Q: What does r2SCAN meta-GGA give for an O atom (neighbours Ga at 1.84 Å (which has 4 O), Ga at 1.88 Å (5 O), In at 2.24 Å (5 O); 3.86 Å from the defect) at an O vacancy (charge +2; the missing O was bonded to 2 In and 1 Ga; nearest metals In at 2.1 Å, In at 2.7 Å, Ga at 3.0 Å, Ga at 3.1 Å and Ga at 3.2 Å) in amorphous In-Ga oxide (In:Ga = 1:1) (remark: such values missed their lab check; a learned potential made the glass; includes a lasting rearrangement of the glass)?
A: The ¹⁷O NMR quadrupolar coupling parameter C_Q is -3.72 MHz and the quadrupole asymmetry parameter η is 0.60.

Q: What does r2SCAN meta-GGA give for an O atom (bonded to 1 In, 1 Ga and 1 Zn; 3.15 Å from the defect) at an O vacancy (charge 0; the missing O was bonded to 2 Ga and 1 Zn; nearest metals Ga at 1.5 Å, Ga at 1.8 Å, Zn at 2.7 Å, Ga at 3.4 Å and Zn at 3.5 Å) in a-InGaZnO (In:Ga:Zn = 1:3:2) (remark: such values missed their lab check; a learned potential made the glass)?
A: The ¹⁷O NMR quadrupolar coupling parameter C_Q is 4.25 MHz and the quadrupole asymmetry parameter η is 0.28.

Task: estimate the HSE06 on r²SCAN geometries result for an O atom (bonded to 1 In, 1 Ga and 1 Zn; 2.55 Å from the defect) at an O vacancy (charge +2; the missing O was bonded to 1 In, 1 Ga and 1 Zn; nearest metals Zn at 2.0 Å, Ga at 2.5 Å, In at 2.5 Å, Zn at 3.2 Å and Ga at 3.6 Å) in a-InGaZnO (In:Ga:Zn = 4:2:3) (remark: such values missed their lab check; a learned potential made the glass).
Answer: ¹⁷O NMR quadrupolar coupling parameter C_Q 5.65 MHz

Task: estimate the HSE06 on r²SCAN geometries result for an O atom (bonded to 3 In at 2.11 to 2.13 Å) in InGaZnO4 quenched into the amorphous state at 270 K ps⁻¹ (pristine structure from quench run 5) (remark: such values missed their lab check; a learned potential made the glass).
Answer: ¹⁷O NMR quadrupolar coupling parameter C_Q 5.94 MHz

Task: estimate the LAK on r²SCAN geometries result for an O atom (bonded to 2 In, 1 Ga and 1 Zn; 3.56 Å from the defect) at an O vacancy holding one H (charge -1; as H on metal; the missing O was bonded to 2 In, 1 Ga and 1 Zn; nearest metals In at 1.5 Å, In at 1.8 Å, In at 2.6 Å, In at 2.8 Å and Ga at 3.4 Å) in a-InGaZnO (In:Ga:Zn = 2:3:1) (remark: such values missed their lab check; a learned potential made the glass; metals trap two of the electrons, and in HSE06 such forms are almost never as stable as charge +1).
Answer: ¹⁷O NMR quadrupolar coupling parameter C_Q 3.14 MHz

Q: What does r2SCAN meta-GGA give for an O atom (bonded to 2 In, 1 Ga and 1 Zn; to 2 In and 1 Ga without the defect; 3.56 Å from the defect) at an O vacancy (charge 0; the missing O was bonded to 1 In, 1 Ga and 2 Zn; nearest metals Zn at 1.6 Å, Zn at 1.7 Å, In at 2.1 Å, Ga at 2.9 Å and Ga at 3.7 Å) in amorphous In-Ga-Zn oxide (In:Ga:Zn = 1:1:2) (remark: such values missed their lab check; a learned potential made the glass; includes a lasting rearrangement of the glass)?
A: The ¹⁷O NMR quadrupolar coupling parameter C_Q is 4.02 MHz and the quadrupole asymmetry parameter η is 0.50.

Q: What does LAK on r²SCAN geometries give for an O atom (bonded to 4 In; 3.63 Å from the defect) at an O vacancy (charge +2; the missing O was bonded to 4 In; nearest metals In at 2.1 Å, In at 2.2 Å, In at 2.3 Å, In at 2.7 Å and In at 3.5 Å) in amorphous In2O3 (remark: such values missed their lab check; a learned potential made the glass; the structure isn't a minimum in HSE06; includes a lasting rearrangement of the glass)?
A: The ¹⁷O NMR quadrupolar coupling parameter C_Q is 2.89 MHz.

Q: What does r2SCAN meta-GGA give for an O atom (bonded to 1 In and 3 Zn; 3.51 Å from the defect) at interstitial H (charge -1; as a hydroxyl; nearest metals Zn at 2.4 Å, Zn at 2.4 Å, Zn at 2.5 Å, In at 2.7 Å and In at 3.0 Å) in amorphous indium zinc oxide with an atomic In:Zn ratio of 1:1 (remark: such values missed their lab check; a learned potential made the glass; it may ionize in a larger cell; metals trap two of the electrons, and in HSE06 such forms are almost never as stable as charge +1)?
A: The ¹⁷O NMR quadrupolar coupling parameter C_Q is 3.38 MHz and the quadrupole asymmetry parameter η is 0.37.

Q: What does HSE06 on r²SCAN geometries give for an O atom (bonded to 1 In and 2 Zn; to 2 In and 2 Zn without the defect; 3.17 Å from the defect) at interstitial H (charge -1; as a hydroxyl; nearest metals Zn at 2.4 Å, Zn at 2.5 Å, In at 2.6 Å, In at 2.6 Å and In at 3.1 Å) in amorphous In-Ga-Zn oxide (In:Ga:Zn = 5:1:6) (remark: such values missed their lab check; a learned potential made the glass; it may ionize in a larger cell; metals trap two of the electrons, and in HSE06 such forms are almost never as stable as charge +1; includes a lasting rearrangement of the glass)?
A: The ¹⁷O NMR quadrupolar coupling parameter C_Q is 5.54 MHz.

Task: estimate the HSE06 on r²SCAN geometries result for an O atom (bonded to 2 In and 1 Ga at 1.87 to 2.12 Å) in a-InGaZnO (In:Ga:Zn = 3:1:2) (pristine structure from quench run 6) (remark: such values missed their lab check; a learned potential made the glass).
Answer: ¹⁷O NMR quadrupolar coupling parameter C_Q 4.88 MHz

Q: What does LAK on r²SCAN geometries give for an O atom (bonded to 1 In and 3 Zn; 3.19 Å from the defect) at an O vacancy (charge 0; the missing O was bonded to 1 In, 1 Ga and 2 Zn; nearest metals In at 1.5 Å, Ga at 1.8 Å, Zn at 1.8 Å, Zn at 2.8 Å and Ga at 3.7 Å) in amorphous In-Ga-Zn oxide (In:Ga:Zn = 2:1:1) (remark: such values missed their lab check; a learned potential made the glass)?
A: The ¹⁷O NMR quadrupolar coupling parameter C_Q is 1.54 MHz.

Task: estimate the LAK on r²SCAN geometries result for an O atom (bonded to 1 In, 1 Ga and 1 Zn; 3.44 Å from the defect) at interstitial H (charge -1; as H on metal; nearest metals Zn at 1.7 Å, Zn at 1.8 Å, Zn at 1.9 Å, In at 3.3 Å and In at 3.3 Å) in a-InGaZnO (In:Ga:Zn = 5:1:3) (remark: such values missed their lab check; a learned potential made the glass; usually not the lowest form at this charge).
Answer: ¹⁷O NMR quadrupolar coupling parameter C_Q 4.37 MHz

Task: estimate the LAK on r²SCAN geometries result for an O atom (bonded to 3 Ga; 3.19 Å from the defect) at interstitial H (charge -1; as a hydroxyl; nearest metals Ga at 2.6 Å, Ga at 2.6 Å, In at 2.8 Å, Ga at 3.1 Å and Ga at 3.1 Å) in amorphous In-Ga oxide (In:Ga = 1:5) (remark: such values missed their lab check; a learned potential made the glass; metals trap two of the electrons, and in HSE06 such forms are almost never as stable as charge +1).
Answer: ¹⁷O NMR quadrupolar coupling parameter C_Q 4.80 MHz

Task: estimate the LAK on r²SCAN geometries result for an O atom (bonded to 3 In; 3.96 Å from the defect) at interstitial H (charge +1; as a hydroxyl; nearest metals In at 2.5 Å, In at 2.7 Å, In at 2.7 Å, In at 2.9 Å and Ga at 2.9 Å) in amorphous In-Ga-Zn oxide (In:Ga:Zn = 3:2:1) (remark: such values missed their lab check; a learned potential made the glass).
Answer: ¹⁷O NMR quadrupolar coupling parameter C_Q 3.40 MHz

Task: estimate the HSE06 on r²SCAN geometries result for an O atom (bonded to 3 In and 1 Zn; 3.18 Å from the defect) at an O vacancy holding one H (charge +1; as H on metal; the missing O was bonded to 4 In; nearest metals In at 2.0 Å, In at 2.3 Å, In at 2.6 Å, In at 2.6 Å and In at 3.5 Å) in amorphous In-Ga-Zn oxide (In:Ga:Zn = 4:1:1) (remark: such values missed their lab check; a learned potential made the glass).
Answer: ¹⁷O NMR quadrupolar coupling parameter C_Q 1.86 MHz

Task: estimate the r2SCAN meta-GGA result for an O atom (bonded to 1 Ga and 2 Zn; 2.73 Å from the defect) at an O vacancy holding one H (charge -1; as H on metal; the missing O was bonded to 2 Ga and 2 Zn; nearest metals Ga at 1.8 Å, Ga at 2.2 Å, Zn at 2.4 Å, Zn at 2.6 Å and Zn at 2.9 Å) in a-InGaZnO (In:Ga:Zn = 1:3:6) (remark: such values missed their lab check; a learned potential made the glass; metals trap two of the electrons, and in HSE06 such forms are almost never as stable as charge +1).
Answer: ¹⁷O NMR quadrupolar coupling parameter C_Q 5.51 MHz and quadrupole asymmetry parameter η 0.34